Relaxed structures from a DFT study of the aqueous cleavage of the Si-N bond of SiF3-NHSiH3 (a cluster model of silicon nitride) by HF2⁻; 1 further explicit water

They can include metastable forms and fragments. Learned potentials proposed many of the starting structures.

The reactants' complex (5 F, 7 H, 1 N, 1 O and 2 Si atoms, charge -1, singlet), relaxed in B3LYP-D4 in a continuum of water:
16
pbc="F F F"
F 3.102 0.117 -0.276
Si 1.595 0.636 -0.34
F 1.693 2.156 0.142
F 1.199 0.735 -1.88
N 0.569 -0.341 0.522
Si 0.857 -1.372 1.898
F -2.043 -0.197 -0.32
F -2.478 -1.601 -2.125
O -1.583 2.357 -0.884
H -0.429 -0.301 0.216
H -0.003 -0.964 3.035
H 0.553 -2.785 1.564
H 2.283 -1.24 2.273
H -2.286 -0.979 -1.325
H -1.241 2.371 -1.789
H -1.789 1.407 -0.709

The products' complex (5 F, 7 H, 1 N, 1 O and 2 Si atoms, charge -1, singlet), relaxed in B3LYP-D4 in a continuum of water:
16
pbc="F F F"
F 0.89 0.944 -0.414
Si -0.578 1.588 -1.039
F 0.188 3.092 -1.318
F -2.056 2.201 -1.65
N -0.071 -1.183 1.253
Si 1.629 -1.571 0.709
F -1.007 2.127 0.538
F -0.119 1.087 -2.612
O -1.33 0.005 -0.725
H -0.088 -0.551 2.064
H 1.961 -2.837 1.399
H 1.587 -1.774 -0.748
H 2.52 -0.492 1.157
H -0.641 -0.691 0.459
H -0.595 -2.022 1.531
H -2.287 0.076 -0.604

An intermediate (5 F, 7 H, 1 N, 1 O and 2 Si atoms, charge -1, singlet), relaxed in B3LYP-D4 in a continuum of water:
16
pbc="F F F"
F -1.394 -1.721 1.727
Si -0.547 -0.248 1.597
F -1.672 0.478 2.545
F 0.315 1.251 1.546
N -0.636 -0.316 -0.113
Si -1.367 -1.55 -1.083
F 0.692 -0.886 2.465
F 1.203 1.56 -2.434
O 2.206 1.948 -0.224
H -0.207 0.45 -0.631
H -2.827 -1.692 -0.846
H -1.169 -1.153 -2.501
H -0.748 -2.887 -0.891
H 1.619 1.707 -1.54
H 1.554 1.683 0.467
H 2.978 1.377 -0.084

An intermediate (5 F, 7 H, 1 N, 1 O and 2 Si atoms, charge -1, singlet), relaxed in B3LYP-D4 in a continuum of water:
16
pbc="F F F"
F 2.667 1.204 -0.499
Si 1.05 0.73 -0.469
F 1.097 0.165 -2.061
F 0.873 1.221 1.156
N -0.887 0.23 -0.458
Si -1.752 0.256 1.119
F 0.752 -2.98 -0.929
F 0.539 2.262 -0.992
O 1.431 -0.909 0.079
H -1.359 0.855 -1.122
H -3.112 -0.282 0.876
H -1.038 -0.619 2.066
H -1.849 1.654 1.577
H 1.037 -2.094 -0.502
H 1.515 -0.992 1.04
H -0.964 -0.702 -0.881

An intermediate (5 F, 7 H, 1 N, 1 O and 2 Si atoms, charge -1, singlet), relaxed in B3LYP-D4 in a continuum of water:
16
pbc="F F F"
F -1.71 2.097 -1.033
Si -0.319 1.18 -0.814
F -0.161 1.667 0.801
F 0.691 2.439 -1.319
N 1.311 0.091 -0.547
Si 1.135 -1.596 0.064
F -0.381 0.563 -2.39
F -1.241 -0.177 -0.282
O -2.51 -0.451 2.125
H 1.922 0.622 0.086
H 2.504 -2.154 0.169
H 0.514 -1.548 1.4
H 0.357 -2.372 -0.918
H -1.907 -0.13 2.812
H -2.02 -0.312 1.288
H 1.815 0.081 -1.442
